Simulation summary

With r2SCAN, we obtain for substitutional Nb on the Ru site in amorphous Ru80P20 (mean over sites) (remark: this method missed its lab check; a learned potential made the glass; sites were chosen for an easy hop of the host's atom) an Ea(vacancy hop) − Ea(Ru self-hop), from barrier difference minus vacancy binding of -0.73 eV.

Calculations on substitutional Bi on the Ru site in amorphous Ru80P20 (mean over sites) with RPBE on r2SCAN geometries (remark: the same calculation in r2SCAN missed its lab check; a learned potential made the glass; some hops end in hardly any well; some hops differ from the host atom's; only 2 sites gave a value; sites were chosen for an easy hop of the host's atom) yield an Ea(vacancy hop) − Ea(Ru self-hop), from barrier difference minus vacancy binding of -1.21 eV.

Calculations on substitutional Zn on the Ru site in amorphous Ru50Ti50 (mean over sites) with PBEsol on r2SCAN geometries (remark: the same calculation in r2SCAN missed its lab check; a learned potential made the glass; sites were chosen for an easy hop of the host's atom) yield an Ea(vacancy hop) − Ea(Ru self-hop), from barrier difference minus vacancy binding of -0.17 eV.

Calculations on substitutional Hf on the Ru site in amorphous Ru70Ta30 (mean over sites) with RPBE on r2SCAN geometries (remark: the same calculation in r2SCAN missed its lab check; a learned potential made the glass; some hops differ from the host atom's; only 2 sites gave a value; sites were chosen for an easy hop of the host's atom) yield an Ea(vacancy hop) − Ea(Ru self-hop), from barrier difference minus vacancy binding of -1.18 eV.

With PBEsol on r2SCAN geometries, we obtain for Hf on Ru's site in amorphous Ru37Ta37N26 (mean over sites) (remark: not checked against measurements; a learned potential made the glass; some hops end in hardly any well; some hops differ from the host atom's; only 1 site gave a value; sites were chosen for an easy hop of the host's atom) an Ea(vacancy hop) − Ea(Ru self-hop), from barrier difference minus vacancy binding of -1.32 eV.

Calculations on substitutional Au on the Ru site in amorphous Ru70Ta30 (mean over sites) with PBEsol on r2SCAN geometries (remark: the same calculation in r2SCAN missed its lab check; a learned potential made the glass; only 2 sites gave a value; sites were chosen for an easy hop of the host's atom) yield an Ea(vacancy hop) − Ea(Ru self-hop), from barrier difference minus vacancy binding of -0.59 eV.